| Crystal | System | Method | Remark | Result |
|---|---|---|---|---|
| Ru(CO)4 adsorbed on Al-terminated RuAl(100) precovered with 7.4 CO per nm² | 1.07 nm² cell | rev-vdW-DF2 | this method missed its lab check on clean surfaces; an adsorbed state may be short-lived | adsorption energy (negative if bound) -2.41 eV |
| HCOOH adsorbed on Mo(110) already carrying 2.7 N(CH₃)₂ adsorbates per square nanometre | 1.12 nm² cell | optB88-vdW//rev-vdW-DF2 | the same calculation in rev-vdW-DF2 missed its lab check on clean surfaces | adsorption energy (negative if bound) -1.62 eV; change in adsorption energy from the clean surface (positive if weaker) 0.10 eV |
| AlH3(N(CH3)3) adsorbed on Al-terminated γ-TiAl(110) precovered with 3.7 CH3CH(CH3)O per nm² | 1.37 nm² cell | r²SCAN+rVV10//rev-vdW-DF2 | the same calculation in rev-vdW-DF2 missed its lab check on clean surfaces; the layer rearranges into a higher form than its reference, and a lower one may exist; it may split as it lands; the search may have missed a lower arrangement of the layer; the slab's lower magnetic state isn't used | adsorption energy (negative if bound) -0.95 eV; change in adsorption energy from the clean surface (positive if weaker) 1.21 eV |
| Hf(N(CH3)2)4 on the bare (110) surface of InAs | coverage 0.64 per nm², intact | r²SCAN+rVV10 | this method missed its lab check | adsorption energy (negative if bound) -1.93 eV |
| Si2H6 adsorbed on Si-terminated C54-TiSi2(111) precovered with 10.3 CH3 per nm² | 1.36 nm² cell | optB88-vdW//rev-vdW-DF2 | the same calculation in rev-vdW-DF2 missed its lab check on clean surfaces; the surface itself rearranges; the layer rearranges into a lower form than its reference; an adsorbed state may be short-lived; the layer has a lower arrangement that the search missed; may include a further rebuilding of the surface | adsorption energy (negative if bound) -0.42 eV |
| Si3H8 adsorbed on Si-terminated MnP-type RhSi(011) (axes b < a < c) precovered with 4.4 CH2CHCH2 per nm² | 1.58 nm² cell | rev-vdW-DF2 | this method missed its lab check on clean surfaces | adsorption energy (negative if bound) -0.44 eV |
| H₂ adsorbed on Cl-precovered (9.5 nm⁻²) Si-terminated NiSi₂(111) | 1.15 nm² cell | optB88-vdW//rev-vdW-DF2 | the same calculation in rev-vdW-DF2 missed its lab check on clean surfaces; the surface itself rearranges | adsorption energy (negative if bound) -0.07 eV; change in adsorption energy from the clean surface (positive if weaker) -0.01 eV |
| H₂ adsorbed on Cl-precovered (5.2 nm⁻²) Si-terminated TaSi₂(101̄2) | 1.53 nm² cell | r²SCAN+rVV10//rev-vdW-DF2 | the same calculation in rev-vdW-DF2 missed its lab check on clean surfaces | adsorption energy (negative if bound) -0.05 eV; change in adsorption energy from the clean surface (positive if weaker) 0.00 eV |
| Al(CH3)3 adsorbed on Rh(211) precovered with 5.6 Cl per nm² | 1.07 nm² cell | r²SCAN+rVV10//rev-vdW-DF2 | the same calculation in rev-vdW-DF2 missed its lab check on clean surfaces; a bond is so stretched that an adsorbate may be little more than its pieces; an adsorbed state may be short-lived; it may split as it lands; the slab's lower magnetic state isn't used | adsorption energy (negative if bound) -2.30 eV; change in adsorption energy from the clean surface (positive if weaker) 0.54 eV |
| adsorbed Al(CH₃)₂Cl on dmap-precovered (2.4 nm⁻²) Al/Ni-terminated NiAl(110) | 1.64 nm² cell, dmap: 1-dimethylamino-2-propoxide | RPBE//rev-vdW-DF2 | the same calculation in rev-vdW-DF2 missed its lab check on clean surfaces; the layer has a lower arrangement that the search missed | adsorption energy (negative if bound) 0.05 eV |
| HCOOH adsorbed on Ru(0001) already carrying 4.9 C₂H₅ adsorbates per square nanometre | 1.02 nm² cell | optB88-vdW//rev-vdW-DF2 | the same calculation in rev-vdW-DF2 missed its lab check on clean surfaces; the layer has a lower arrangement that the search missed; the search may have missed a lower arrangement of the layer | adsorption energy (negative if bound) -0.73 eV; change in adsorption energy from the clean surface (positive if weaker) 0.13 eV |
| AlCpCl2 adsorbed on Al-terminated Ni2Al3(10-11) | - | r²SCAN+rVV10//rev-vdW-DF2 | the same calculation in rev-vdW-DF2 missed its lab check | adsorption energy (negative if bound) -2.45 eV; formation energy (against Al(s), CH4(g), HCl(g) and H2(g)) 1.77 eV |
| atomic N adsorbed on bare tetragonal W2N(001), of the β-Mo2N type | coverage 0.68 per nm² | RPBE | the same calculation in r2SCAN+rVV10 missed its lab check; the surface is metastable, as it has a lower form | adsorption energy (negative if bound) -5.61 eV; adsorption energy (against half a free N2 molecule) -0.54 eV |
| CO/F-covered GaN(0001), 3 F per 4 top Ga | coverage 0.95 per nm², intact | ωB97M-V//r²SCAN+rVV10 | not checked against measurements; the slab has an unscreened polarization field | adsorption energy (negative if bound) -0.87 eV |
| atomic bromine adsorbed on the Si-terminated (112) surface of tetragonal WSi₂ with 14.5 preadsorbed silicon atoms per nm² | 1.24 nm² cell | r²SCAN+rVV10//rev-vdW-DF2 | the same calculation in rev-vdW-DF2 missed its lab check on clean surfaces; the search may have missed a lower arrangement of the layer | adsorption energy (negative if bound) -3.45 eV; change in adsorption energy from the clean surface (positive if weaker) -0.03 eV |
| C2H2 adsorbed on Al-terminated θ-CuAl2(001) precovered with 5.5 N per nm² | 1.46 nm² cell | optB88-vdW//rev-vdW-DF2 | the same calculation in rev-vdW-DF2 missed its lab check on clean surfaces; the surface itself rearranges; the layer rearranges into a higher form than its reference, and a lower one may exist; an adsorbed state may be short-lived | adsorption energy (negative if bound) -2.34 eV; change in adsorption energy from the clean surface (positive if weaker) -0.09 eV |
| CH₃OH(ad) on an Ir(211) slab preloaded with 1.6 C5H4Et groups per nm² | 1.82 nm² cell | r²SCAN+rVV10//rev-vdW-DF2 | the same calculation in rev-vdW-DF2 missed its lab check on clean surfaces | adsorption energy (negative if bound) -0.94 eV |
| IrCl3 adsorbed on Si-terminated IrSi(011) (axes b < a < c) precovered with 7.6 Cl per nm² | 1.57 nm² cell | rev-vdW-DF2 | this method missed its lab check on clean surfaces; the layer rearranges into a higher form than its reference, and a lower one may exist; an adsorbed state may be short-lived | adsorption energy (negative if bound) -2.68 eV |
| acetylacetone (enol) adsorbed on fluorinated hexagonal La2O3(0001), with 15.0 F per nm² | coverage 0.83 per nm², intact | rev-vdW-DF2//r²SCAN+rVV10 | not checked against measurements; one of several forms of this termination; the surface is metastable, as it has a lower form | adsorption energy (negative if bound) -1.02 eV |
| Mo(CO)₆ adsorbed on the fluorinated wurtzite ZnO(101̄0) surface with a surface F density of 11.9 nm⁻² | coverage 0.75 per nm², intact | rev-vdW-DF2//r²SCAN+rVV10 | not checked against measurements; the surface is metastable, as it has a lower form | adsorption energy (negative if bound) -0.44 eV |
| CH₃CHO on Ni(111) | - | rev-vdW-DF2 | this method missed its lab check | adsorption energy (negative if bound) -0.87 eV; formation energy (against CH4(g), H2O(g) and H2(g)) 1.68 eV |
| CH₃I on the Si-terminated (110) surface of Mo₅Si₃ | - | RPBE//rev-vdW-DF2 | the same calculation in rev-vdW-DF2 missed its lab check | adsorption energy (negative if bound) -0.12 eV; formation energy (against CH4(g), HI(g) and H2(g)) 0.61 eV |
| atomic I adsorbed on Co/Si-terminated CoSi(100) precovered with 0.6 iPr-dad per nm² | 1.56 nm² cell, iPr-dad: 1,4-diisopropyl-1,4-diazabutadiene | rev-vdW-DF2 | this method missed its lab check on clean surfaces | adsorption energy (negative if bound) -2.89 eV |
| O₂ on α-cristobalite SiO₂ (101) with 4.9 OCH₃ per square nanometre | coverage 0.61 per nm², intact | r²SCAN+rVV10 | not checked against measurements; at best metastable, as a reacted form is lower in r2SCAN+rVV10 | adsorption energy (negative if bound) -0.15 eV |
| adsorbed (CH3)3Ga on a bare TiC(100) surface | coverage 0.82 per nm², intact | rev-vdW-DF2 | the same calculation in r2SCAN+rVV10 missed its lab check; at best metastable, as a reacted form is lower in r2SCAN+rVV10 | adsorption energy (negative if bound) -1.29 eV |
| ethanethiol (EtSH) on the bare (110) facet of IrO₂ | coverage 0.83 per nm², intact | r²SCAN+rVV10 in VASP | this method missed its lab check; the thin slab distorts; at best metastable, as a reacted form is lower in r2SCAN+rVV10 | adsorption energy (negative if bound) -3.07 eV |
| Si₂Cl₆ on clean AlN(101̄0) | coverage 1.08 per nm², intact | RPBE-D3//r²SCAN+rVV10 | not checked against measurements; at best metastable, as a reacted form is lower in r2SCAN+rVV10 | adsorption energy (negative if bound) -0.99 eV |
| Sc(acac)3 adsorbed on Al/Sc-terminated Al3Sc(111) precovered with 2.5 CH3CH(CH2)CH3 per nm² | 2.03 nm² cell, acac: acetylacetonate | RPBE//rev-vdW-DF2 | the same calculation in rev-vdW-DF2 missed its lab check on clean surfaces | adsorption energy (negative if bound) 2.77 eV; change in adsorption energy from the clean surface (positive if weaker) 2.06 eV |
| SiMe3Cl adsorbed on fluorinated bixbyite Y2O3(111), with 9.3 F per nm² | coverage 0.52 per nm², intact | HSE06-D3//r²SCAN+rVV10 | not checked against measurements; one of several forms of this termination; at best metastable, as a reacted form is lower in r2SCAN+rVV10 | adsorption energy (negative if bound) -0.74 eV |
| SiF₃N(CH₃)₂–NiSi(010) adsorption system (nickel/silicon surface termination, Miller indices in the b < a < c setting) | - | rev-vdW-DF2 | this method missed its lab check | adsorption energy (negative if bound) -0.56 eV; formation energy (against CH4(g), NH3(g), SiH4(g), HF(g) and H2(g)) -3.13 eV |
| CH₃F adsorbed on the Hf/N-terminated HfN(100) surface | - | RPBE//rev-vdW-DF2 | the same calculation in rev-vdW-DF2 missed its lab check | adsorption energy (negative if bound) -0.01 eV; formation energy (against CH4(g), HF(g) and H2(g)) 1.20 eV |
| InMe3 adsorbed on hydroxylated tetragonal SrTiO3(001), SrO-ended, with 3.3 OH that bridge two Sr and 3.3 lattice OH per nm² | coverage 0.83 per nm², intact | RPBE-D3//r²SCAN+rVV10 | not checked against measurements; the real surface's reconstruction is left out; the surface is metastable, as it has a lower form; a bond of the surface opens | adsorption energy (negative if bound) -1.31 eV |